First-principles data

1. Ta2WMoC4 in Amm2, neutral W-on-Ta antisite (site 1 of 2), 24-atom cell: r2SCAN density of states N(E) averaged over approximately EF ± 0.4 eV 0.467 states/eV per atom
2. Ag3Al4 in I4/mmm, no. 139, Cd-on-Al substitution (next to 4 Ag and 8 Al), substitution level 1/20: LDA density of states N(E) averaged over approximately EF ± 0.4 eV 0.309 states/eV per atom
3. CuAl7 in P2/m, no. 10, neutral Al monovacancy (site 4 of 5), 32-atom host supercell: PBEsol density of states N(E) averaged over approximately EF ± 0.4 eV 0.383 states/eV per atom
4. SnSi3Ge4 in R3m, As substituting for Ge (site 2 of 4), 25% As: LDA density of states N(E) averaged over approximately EF ± 0.4 eV 0.245 states/eV per atom
5. RuCuAl4 in R-3m, no. 166: revPBE density of states N(E) averaged over approximately EF ± 0.4 eV 0.404 states/eV per atom
6. Ti6AlTlN2 in Fm-3m, neutral Tl vacancy, 40-atom cell: optB86b-vdW (remark: doubtful: the average over energy may be far from the value at the Fermi level itself, and can even change the other way) density of states N(E) averaged over approximately EF ± 0.4 eV 0.956 states/eV per atom
7. AlB2-type CrB2 in P6/mmm, neutral B vacancy, 24-atom cell: PBE density of states N(E) averaged over approximately EF ± 0.4 eV 0.594 states/eV per atom, total spin magnetic moment of the cell 0.004 μ_B, largest local spin magnetic moment μ_spin 0.953 μ_B
8. cobalt(II) telluride (CoTe) in P6_3/mmc, no. 194: PBEsol (remark: doubtful: the average over energy may be far from the value at the Fermi level itself, and can even change the other way) density of states N(E) averaged over approximately EF ± 0.4 eV 0.849 states/eV per atom
9. Li2Fe2PAs in P4mm, no. 99, neutral interstitial Fe, 24-atom host supercell: PBEsol density of states N(E) averaged over approximately EF ± 0.4 eV 0.588 states/eV per atom, spin polarisation near the Fermi level -25.05 %, total spin magnetic moment of the cell 4.12 μ_B, largest local spin magnetic moment μ_spin 2.545 μ_B
10. MoSiC2 in P6_3mc, no. 186, Nb-on-Mo substitution, 25% Nb-doped: rSCAN density of states N(E) averaged over approximately EF ± 0.4 eV 0.398 states/eV per atom
11. lanthanum hexaboride (LaB6) in Pm-3m, no. 221, neutral interstitial La, 28-atom host supercell: PBEsol density of states N(E) averaged over approximately EF ± 0.4 eV 0.230 states/eV per atom
12. CaF2-type cobalt disilicide: r2SCAN density of states N(E) averaged over approximately EF ± 0.4 eV 0.302 states/eV per atom, arithmetic mean of the Voigt and Reuss shear moduli 86.14 GPa, Young's modulus (Voigt–Reuss–Hill average) 225.7 GPa, second-order elastic constant C11 277.2 GPa, second-order elastic constant C12 158.7 GPa, second-order elastic constant C44 110.7 GPa [measured: Young's modulus 160 GPa, C11 225 GPa (single crystal, 298 K, ultrasonic), C12 138 GPa (single crystal, 298 K, ultrasonic), C44 84 GPa (single crystal, 298 K, ultrasonic)]
13. Hf3W3C5 in Cm, no. 8, B-on-C substitution (site 3 of 3), 6.67% B-doped: LDA density of states N(E) averaged over approximately EF ± 0.4 eV 0.334 states/eV per atom
14. Ti4CN3 in Pmmm, no. 47, Cl-on-N substitution (site 2 of 2), 16.7% Cl-doped: LDA density of states N(E) averaged over approximately EF ± 0.4 eV 0.419 states/eV per atom
15. CuIn5Se8 in F-43m, neutral Cu-on-In antisite (4-fold site), 28-atom cell: r2SCAN density of states N(E) averaged over approximately EF ± 0.4 eV 0.497 states/eV per atom
16. Hf2SSe2Te in Pm, no. 6, neutral Se monovacancy (site 1 of 2), 24-atom host supercell: r2SCAN density of states N(E) averaged over approximately EF ± 0.4 eV 0.321 states/eV per atom
17. TaW2HfSe8 in P-6m2, no. 187: LDA density of states N(E) averaged over approximately EF ± 0.4 eV 0.314 states/eV per atom
18. BiSi3 in Im-3m: RPBE density of states N(E) averaged over approximately EF ± 0.4 eV 0.493 states/eV per atom
19. TiVCo4Sn2 in P4/mmm, no. 123: WC density of states N(E) averaged over approximately EF ± 0.4 eV 0.873 states/eV per atom, spin polarisation near the Fermi level 8.37 %, largest local spin magnetic moment μ_spin 0.987 μ_B
20. ScTiH4 in R-3m, no. 166, neutral Ti monovacancy, 24-atom host supercell: LDA density of states N(E) averaged over approximately EF ± 0.4 eV 0.268 states/eV per atom
21. Hf2ZrN2 in R-3m, no. 166, Ti-on-Zr substitution, 25% Ti-doped: PBEsol density of states N(E) averaged over approximately EF ± 0.4 eV 0.459 states/eV per atom
22. MnPTe3, Si-on-P substitution in a sheet, substitution level 1/6: r2SCAN density of states N(E) averaged over approximately EF ± 0.4 eV 0.311 states/eV per atom, spin polarisation near the Fermi level 44.91 %, total spin magnetic moment of the cell 27.11 μ_B, largest local spin magnetic moment μ_spin 4.244 μ_B
23. MAX-phase Ti2AlN: TPSS density of states N(E) averaged over approximately EF ± 0.4 eV 0.442 states/eV per atom
24. 1T-platinum diselenide: r2SCAN+D3(BJ) (remark: doubtful: the average over energy may be far from the value at the Fermi level itself, and can even change the other way) density of states N(E) averaged over approximately EF ± 0.4 eV 0.215 states/eV per atom
25. Pt3Pd2 in C2/m: r2SCAN+rVV10 (remark: doubtful) density of states N(E) averaged over approximately EF ± 0.4 eV 1.429 states/eV per atom
26. PtAu in P4/mmm, neutral Pt vacancy, 32-atom cell: r2SCAN (remark: doubtful) density of states N(E) averaged over approximately EF ± 0.4 eV 0.715 states/eV per atom
27. GeSiCSn in P63mc: MS2 density of states N(E) averaged over approximately EF ± 0.4 eV 0.051 states/eV per atom
28. YScB4 in Pmmm: PBE density of states N(E) averaged over approximately EF ± 0.4 eV 0.322 states/eV per atom
29. La2PtAu in Amm2, no. 38, Sr-on-La substitution (next to 3 Au and 4 Pt), 25% Sr-doped: PBE density of states N(E) averaged over approximately EF ± 0.4 eV 0.729 states/eV per atom
30. MoSi2-type AlAu2 in I4/mmm, no. 139, neutral Al monovacancy, 27-atom host supercell: PBE density of states N(E) averaged over approximately EF ± 0.4 eV 0.290 states/eV per atom
31. TaNbN2 in Pmma, neutral Nb vacancy, 32-atom cell: LDA density of states N(E) averaged over approximately EF ± 0.4 eV 0.240 states/eV per atom
32. NbW2MoSe8 in P-6m2, no. 187: r2SCAN density of states N(E) averaged over approximately EF ± 0.4 eV 0.222 states/eV per atom